We ran r²SCAN on a Ga atom (bonded to 5 O; 3.46 Å from the defect) at an O vacancy (charge +2; the missing O was bonded to 2 Ga and 1 Zn; nearest metals Ga at 1.9 Å, Ga at 2.1 Å, Zn at 2.5 Å, Ga at 3.4 Å and Ga at 3.5 Å) in amorphous Ga-Zn oxide (Ga:Zn = 2:1) (remark: not checked against measurements; a learned potential made the glass; without the cell's charged background, about 0.2 eV higher per unit of positive charge; with the core hole its sign may differ) and found that its initial-state Ga 1s binding-energy shift (relative to its element's mean in the defect-free film) is -0.14 eV and its initial-state Ga 1s binding-energy shift (relative to the same atom without the defect) is 0.23 eV.
We ran r²SCAN on a Ga atom (bonded to 4 O; 3.84 Å from the defect) at interstitial H (charge +1; as a hydroxyl; nearest metals Ga at 2.4 Å, Zn at 2.6 Å, Ga at 3.2 Å, Zn at 3.4 Å and Zn at 3.6 Å) in amorphous Ga-Zn mixed oxide with a molar Ga-to-Zn ratio of 1:1 (remark: not checked against measurements; a learned potential made the glass; includes a lasting rearrangement of the glass; without the cell's charged background, about 0.2 eV higher per unit of positive charge; with the core hole its sign may differ) and found that its initial-state Ga 1s binding-energy shift (relative to its element's mean in the defect-free film) is -0.19 eV and its initial-state Ga 1s binding-energy shift (relative to the same atom without the defect) is 0.07 eV.
We ran r²SCAN on a Ga atom (neighbours O at 1.84, 1.85 and 1.86 Å; H at 1.67 Å; nearest metal Zn at 2.94 Å; 1.67 Å from the defect) at an O vacancy holding one H (charge +1; as H on metal; the missing O was bonded to 3 Ga; nearest metals Ga at 1.7 Å, Ga at 1.9 Å, Ga at 2.4 Å, Ga at 3.6 Å and Ga at 3.8 Å) in amorphous multicomponent oxide with In, Ga and Zn cations in a mole ratio of 1:4:1 (remark: not checked against measurements; a learned potential made the glass; without the cell's charged background, about 0.2 eV higher per unit of positive charge; with the core hole its sign may differ) and found that its initial-state Ga 1s binding-energy shift (relative to its element's mean in the defect-free film) is 0.60 eV and its initial-state Ga 1s binding-energy shift (relative to the same atom without the defect) is 0.72 eV.
When a Ga atom (bonded to 5 O; to 4 O without the defect; 3.49 Å from the defect) at interstitial H (charge +1; as a hydroxyl; nearest metals Ga at 2.3 Å, Ga at 2.5 Å, In at 2.8 Å, Ga at 2.8 Å and In at 3.3 Å) in amorphous In-Ga mixed oxide with a molar In-to-Ga ratio of 1:5 is calculated with r²SCAN (remark: not checked against measurements; a learned potential made the glass; includes a lasting rearrangement of the glass; without the cell's charged background, about 0.2 eV higher per unit of positive charge; with the core hole its sign may differ), the initial-state Ga 1s binding-energy shift (relative to its element's mean in the defect-free film) is -0.01 eV and the initial-state Ga 1s binding-energy shift (relative to the same atom without the defect) is -0.27 eV.
When a Ga atom (bonded to 5 O; 2.11 Å from the defect) at an O vacancy holding one H (charge +1; as H on metal; the missing O was bonded to 3 Ga and 1 Zn; nearest metals Ga at 1.7 Å, Ga at 2.1 Å, Ga at 2.3 Å, Zn at 2.8 Å and Ga at 3.5 Å) in amorphous Ga-Zn mixed oxide with a molar Ga-to-Zn ratio of 5:1 is calculated with r²SCAN (remark: not checked against measurements; a learned potential made the glass; without the cell's charged background, about 0.2 eV higher per unit of positive charge; with the core hole its sign may differ), the initial-state Ga 1s binding-energy shift (relative to its element's mean in the defect-free film) is 0.56 eV and the initial-state Ga 1s binding-energy shift (relative to the same atom without the defect) is 0.47 eV.
We ran r²SCAN on a Ga atom (bonded to 4 O; 3.15 Å from the defect) at an O vacancy with one H 4.2 Å away (charge -1; as H on metal; the missing O was bonded to 2 In and 2 Ga; the metals nearest to the vacant site are In at 1.6 Å, Zn at 1.8 Å, Ga at 1.9 Å, Ga at 3.1 Å and Ga at 3.6 Å) in amorphous multicomponent oxide with In, Ga and Zn cations in a mole ratio of 2:3:1 (remark: not checked against measurements; a learned potential made the glass; it may ionize in a larger cell; metals trap two of the electrons, and in HSE06 such forms are almost never as stable as charge +1; without the cell's charged background, about 0.2 eV higher per unit of positive charge; with the core hole its sign may differ) and found that its initial-state Ga 1s binding-energy shift (relative to its element's mean in the defect-free film) is -0.10 eV and its initial-state Ga 1s binding-energy shift (relative to the same atom without the defect) is 0.02 eV.
When a Ga atom (bonded to 4 O; 2.92 Å from the defect) at an O vacancy holding one H (charge -1; as H on metal; the missing O was bonded to 1 In, 2 Ga and 1 Zn; nearest metals Ga at 1.8 Å, In at 1.9 Å, Ga at 2.3 Å, Zn at 2.3 Å and Ga at 3.5 Å) in amorphous multicomponent oxide with In, Ga and Zn cations in a mole ratio of 3:2:1 is calculated with r²SCAN (remark: not checked against measurements; a learned potential made the glass; metals trap two of the electrons, and in HSE06 such forms are almost never as stable as charge +1; without the cell's charged background, about 0.2 eV higher per unit of positive charge; with the core hole its sign may differ), the initial-state Ga 1s binding-energy shift (relative to its element's mean in the defect-free film) is 0.26 eV and the initial-state Ga 1s binding-energy shift (relative to the same atom without the defect) is 0.13 eV.
We ran r²SCAN on a Ga atom (bonded to 5 O; 3.42 Å from the defect) at an O vacancy holding two H (charge 0; as two H on metals; the missing O was bonded to 3 Ga; nearest metals Ga at 1.9 Å, Ga at 2.3 Å, Ga at 2.7 Å, Ga at 3.0 Å and Ga at 3.3 Å) in amorphous In-Ga mixed oxide with a molar In-to-Ga ratio of 1:2 (remark: not checked against measurements; a learned potential made the glass; includes a lasting rearrangement of the glass; with the core hole its sign may differ) and found that its initial-state Ga 1s binding-energy shift (relative to its element's mean in the defect-free film) is -0.02 eV and its initial-state Ga 1s binding-energy shift (relative to the same atom without the defect) is -0.12 eV.
When a Ga atom (bonded to 4 O; 2.87 Å from the defect) at an O vacancy with one H 2.3 Å away (charge -1; as H on metal; the missing O was bonded to 3 In; the metals nearest to the vacant site are In at 1.5 Å, In at 1.9 Å, In at 2.3 Å, In at 3.1 Å and In at 3.5 Å) in amorphous multicomponent oxide with In, Ga and Zn cations in a mole ratio of 10:1:1 is calculated with r²SCAN (remark: not checked against measurements; a learned potential made the glass; it may ionize in a larger cell; metals trap two of the electrons, and in HSE06 such forms are almost never as stable as charge +1; without the cell's charged background, about 0.2 eV higher per unit of positive charge; with the core hole its sign may differ), the initial-state Ga 1s binding-energy shift (relative to its element's mean in the defect-free film) is 0.18 eV and the initial-state Ga 1s binding-energy shift (relative to the same atom without the defect) is -0.12 eV.
When a Ga atom (bonded to 4 O; 2.86 Å from the defect) at an O vacancy holding one H (charge +1; as H on metal; the missing O was bonded to 2 Ga and 1 Zn; nearest metals Ga at 1.7 Å, Zn at 2.0 Å, Ga at 2.9 Å, Zn at 3.1 Å and Ga at 3.4 Å) in amorphous Ga-Zn mixed oxide with a molar Ga-to-Zn ratio of 1:5 is calculated with r²SCAN (remark: not checked against measurements; a learned potential made the glass; without the cell's charged background, about 0.2 eV higher per unit of positive charge; with the core hole its sign may differ), the initial-state Ga 1s binding-energy shift (relative to its element's mean in the defect-free film) is 0.71 eV and the initial-state Ga 1s binding-energy shift (relative to the same atom without the defect) is 0.69 eV.
We ran r²SCAN on a Ga atom (bonded to 4 O; 3.57 Å from the defect) at an O vacancy (charge 0; the missing O was bonded to 2 Ga and 1 Zn; nearest metals Ga at 1.5 Å, Ga at 1.7 Å, Zn at 2.0 Å, Zn at 3.5 Å and Ga at 3.6 Å) in amorphous multicomponent oxide with In, Ga and Zn cations in a mole ratio of 1:1:2 (remark: not checked against measurements; a learned potential made the glass; with the core hole its sign may differ) and found that its initial-state Ga 1s binding-energy shift (relative to its element's mean in the defect-free film) is 0.15 eV and its initial-state Ga 1s binding-energy shift (relative to the same atom without the defect) is -0.05 eV.
We ran r²SCAN on a Ga atom (bonded to 4 O; 3.95 Å from the defect) at interstitial H (charge -1; as a hydroxyl; nearest metals Zn at 2.4 Å, In at 2.6 Å, Ga at 2.6 Å, Ga at 2.6 Å and Zn at 2.7 Å) in amorphous multicomponent oxide with In, Ga and Zn cations in a mole ratio of 1:3:6 (remark: not checked against measurements; a learned potential made the glass; metals trap two of the electrons, and in HSE06 such forms are almost never as stable as charge +1; without the cell's charged background, about 0.2 eV higher per unit of positive charge; with the core hole its sign may differ) and found that its initial-state Ga 1s binding-energy shift (relative to its element's mean in the defect-free film) is 0.06 eV and its initial-state Ga 1s binding-energy shift (relative to the same atom without the defect) is -0.22 eV.
We ran r²SCAN on a Ga atom (with a share of the trapped electrons; neighbours O at 1.87, 1.89 and 1.90 Å; nearest metal Zn at 2.63 Å; 1.89 Å from the defect) at an O vacancy holding one H (charge -1; as H on metal; the missing O was bonded to 1 Ga and 3 Zn; nearest metals Zn at 1.6 Å, Zn at 1.8 Å, Ga at 1.9 Å, Zn at 2.0 Å and In at 3.4 Å) in amorphous InGaZnO4 (remark: not checked against measurements; a learned potential made the glass; metals trap two of the electrons, and in HSE06 such forms are almost never as stable as charge +1; without the cell's charged background, about 0.2 eV higher per unit of positive charge; with the core hole its sign may differ) and found that its initial-state Ga 1s binding-energy shift (relative to its element's mean in the defect-free film) is 0.02 eV and its initial-state Ga 1s binding-energy shift (relative to the same atom without the defect) is -0.08 eV.
We ran r²SCAN on a Ga atom (bonded to 4 O; 3.37 Å from the defect) at an O vacancy holding one H (charge +1; as H on metal; the missing O was bonded to 3 In and 1 Zn; nearest metals In at 2.0 Å, Zn at 2.0 Å, In at 2.3 Å, In at 2.4 Å and Ga at 3.2 Å) in amorphous multicomponent oxide with In, Ga and Zn cations in a mole ratio of 2:1:1 (remark: not checked against measurements; a learned potential made the glass; without the cell's charged background, about 0.2 eV higher per unit of positive charge; with the core hole its sign may differ) and found that its initial-state Ga 1s binding-energy shift (relative to its element's mean in the defect-free film) is 0.03 eV and its initial-state Ga 1s binding-energy shift (relative to the same atom without the defect) is 0.04 eV.
We ran r²SCAN on a Ga atom (bonded to 4 O; 2.95 Å from the defect) at an O vacancy holding two H (charge +2; as one H on metal and a hydroxyl; the missing O was bonded to 2 Ga and 1 Zn; nearest metals Ga at 1.6 Å, Zn at 2.7 Å, Ga at 2.8 Å, Ga at 2.8 Å and Ga at 3.1 Å) in amorphous multicomponent oxide with In, Ga and Zn cations in a mole ratio of 1:2:1 (remark: not checked against measurements; a learned potential made the glass; without the cell's charged background, about 0.2 eV higher per unit of positive charge; with the core hole its sign may differ) and found that its initial-state Ga 1s binding-energy shift (relative to its element's mean in the defect-free film) is -0.05 eV and its initial-state Ga 1s binding-energy shift (relative to the same atom without the defect) is 0.14 eV.
We ran r²SCAN on a Ga atom (neighbours O at 1.82, 1.86 and 1.88 Å; H at 1.61 Å; nearest metal Ga at 3.14 Å; 1.61 Å from the defect) at an O vacancy holding one H (charge +1; as H on metal; the missing O was bonded to 2 In and 1 Ga; nearest metals Ga at 1.9 Å, In at 2.3 Å, In at 2.6 Å, In at 3.2 Å and In at 3.4 Å) in amorphous In-Ga mixed oxide with a molar In-to-Ga ratio of 2:1 (remark: not checked against measurements; a learned potential made the glass; without the cell's charged background, about 0.2 eV higher per unit of positive charge; with the core hole its sign may differ) and found that its initial-state Ga 1s binding-energy shift (relative to its element's mean in the defect-free film) is 0.48 eV and its initial-state Ga 1s binding-energy shift (relative to the same atom without the defect) is 0.51 eV.
When a Ga atom (bonded to 4 O; 2.43 Å from the defect) at interstitial H (charge +1; as a hydroxyl; nearest metals Ga at 2.4 Å, Ga at 2.5 Å, Ga at 2.5 Å, Ga at 2.6 Å and In at 3.2 Å) in amorphous In-Ga mixed oxide with a molar In-to-Ga ratio of 1:1 is calculated with r²SCAN (remark: not checked against measurements; a learned potential made the glass; without the cell's charged background, about 0.2 eV higher per unit of positive charge; with the core hole its sign may differ), the initial-state Ga 1s binding-energy shift (relative to its element's mean in the defect-free film) is -0.19 eV and the initial-state Ga 1s binding-energy shift (relative to the same atom without the defect) is 0.21 eV.
When a Ga atom (bonded to 4 O; 2.34 Å from the defect) at interstitial H (charge -1; as a hydroxyl; nearest metals Ga at 2.3 Å, In at 2.6 Å, In at 2.8 Å, Ga at 3.0 Å and In at 3.3 Å) in amorphous In-Ga mixed oxide with a molar In-to-Ga ratio of 3:1 is calculated with r²SCAN (remark: not checked against measurements; a learned potential made the glass; the structure isn't a minimum in HSE06; it may ionize in a larger cell; metals trap two of the electrons, and in HSE06 such forms are almost never as stable as charge +1; includes a lasting rearrangement of the glass; without the cell's charged background, about 0.2 eV higher per unit of positive charge; with the core hole its sign may differ), the initial-state Ga 1s binding-energy shift (relative to its element's mean in the defect-free film) is -0.03 eV and the initial-state Ga 1s binding-energy shift (relative to the same atom without the defect) is 0.09 eV.
We ran r²SCAN on a Ga atom (bonded to 4 O; 2.38 Å from the defect) at interstitial H (charge +1; as a hydroxyl; nearest metals Ga at 2.4 Å, Zn at 2.5 Å, Zn at 2.5 Å, Zn at 2.7 Å and Zn at 2.7 Å) in amorphous Ga-Zn mixed oxide with a molar Ga-to-Zn ratio of 1:2 (remark: not checked against measurements; a learned potential made the glass; includes a lasting rearrangement of the glass; without the cell's charged background, about 0.2 eV higher per unit of positive charge; with the core hole its sign may differ) and found that its initial-state Ga 1s binding-energy shift (relative to its element's mean in the defect-free film) is 0.46 eV and its initial-state Ga 1s binding-energy shift (relative to the same atom without the defect) is 0.22 eV.
We ran r²SCAN on a Ga atom (bonded to 4 O; 3.21 Å from the defect) at an O vacancy holding one H (charge +1; as H on metal; the missing O was bonded to 1 In, 1 Ga and 1 Zn; nearest metals Ga at 1.7 Å, In at 2.3 Å, Zn at 2.4 Å, In at 3.3 Å and Zn at 3.3 Å) in amorphous multicomponent oxide with In, Ga and Zn cations in a mole ratio of 2:1:2 (remark: not checked against measurements; a learned potential made the glass; without the cell's charged background, about 0.2 eV higher per unit of positive charge; with the core hole its sign may differ) and found that its initial-state Ga 1s binding-energy shift (relative to its element's mean in the defect-free film) is 0.33 eV and its initial-state Ga 1s binding-energy shift (relative to the same atom without the defect) is 0.01 eV.